According to DFT-r2SCAN, the 24 In atoms in InGaZnO4 (amorphous) (defect-free, quenched sample 2) (remark: such values missed their lab check, which had only other elements; a learned potential made the glass) has an average absolute nuclear quadrupole coupling constant C_Q of ¹¹⁵In across all sites of 189 MHz, a mean absolute ¹¹⁵In quadrupolar coupling constant C_Q over the 12 sites coordinated by 5 O atoms of 221 MHz and a mean absolute ¹¹⁵In quadrupolar coupling constant C_Q over the 12 sites coordinated by 6 O atoms of 156 MHz.